First-principles data

formula; symmetry; functional; calculated Eg [eV]
ZrYLiO4; Pmc2_1, no. 26; HSE06; 5.71